{"compound": "ScInO3", "space_group": "C2/m", "method": "RPBE", "remark": "doubtful: it includes the strain energy of another functional's geometry", "enthalpy of formation [eV atom⁻¹]": -2.4}
{"compound": "tungsten palladium silicide (WPdSi)", "space_group": "#8", "method": "revTPSS", "remark": "doubtful: it includes the strain energy of another functional's geometry", "enthalpy of formation [eV atom⁻¹]": -0.2}
{"compound": "CdAl2SiO6", "space_group": "#164", "method": "MACE-MPA-0+D3(BJ) (machine-learned potential)", "enthalpy of formation [eV atom⁻¹]": -2.4}
{"compound": "ruthenium nickel silicide (RuNi3Si4)", "space_group": "#146", "method": "DFT-PBEsol", "enthalpy of formation [eV atom⁻¹]": -0.6}
{"compound": "Pd2GeSi", "space_group": "#11", "method": "optB88-vdW", "remark": "doubtful: it includes the strain energy of another functional's geometry", "enthalpy of formation [eV atom⁻¹]": -0.4}
{"compound": "Ga2NP", "space_group": "#115", "method": "DFT-PBE", "enthalpy of formation [eV atom⁻¹]": -0.3}
{"compound": "NbWSi", "space_group": "P-62m", "method": "DFT-PBE", "enthalpy of formation [eV atom⁻¹]": -0.4}
{"compound": "tungsten iron boride (W3FeB8)", "space_group": "#156", "method": "SevenNet-l3i5 (machine-learned potential)", "enthalpy of formation [eV atom⁻¹]": -0.3}
{"compound": "hafnium zirconium titanium oxide (Hf2ZrTiO8)", "space_group": "#21", "method": "DFT-PBEsol", "enthalpy of formation [eV atom⁻¹]": -3.5}
{"compound": "Hf3Ge2SiN8", "space_group": "#6", "method": "PET-OMat-S (machine-learned potential)", "enthalpy of formation [eV atom⁻¹]": -0.9}
{"compound": "BiGaS3", "system": "sheet", "method": "DFT-PBEsol", "enthalpy of formation [eV atom⁻¹]": -0.4}
{"compound": "Co3Cu3Sn2", "space_group": "Pmm2", "method": "PET-OMat-S (machine-learned potential)", "enthalpy of formation [eV atom⁻¹]": 0.1}
{"compound": "Pb7S2Se5", "space_group": "Immm", "method": "revTPSS", "remark": "doubtful: it includes the strain energy of another functional's geometry", "enthalpy of formation [eV atom⁻¹]": -0.6}
{"compound": "Co2NiPt2CuAl6", "space_group": "#25", "method": "DFT-PBEsol", "enthalpy of formation [eV atom⁻¹]": -0.7}
{"compound": "Sn3C2Ge", "space_group": "P3m1", "method": "DFT-PBEsol", "enthalpy of formation [eV atom⁻¹]": 0.7}
{"compound": "lithium vanadium tungsten oxide (Li2V3WO8)", "space_group": "#15", "method": "PBE+U", "enthalpy of formation [eV atom⁻¹]": -2.4}